Simulation summary

Calculations on Ge3C in R3m with PET-OMAD-S (machine-learned potential) yield an incompressibility of 96 GPa.
With r²SCAN, we obtain for CoNiSi4 in P4/mmm an incompressibility of 189 GPa.
With r²SCAN, we obtain for anatase-type SnO₂ an incompressibility of 166 GPa. In the lab, SnO2 (rutile, P42/mnm) shows a bulk modulus of 218 GPa (K' fixed at 7).
Calculations on Pd₆SiGe₂ in #174 with GGA-PBEsol yield an incompressibility of 178 GPa.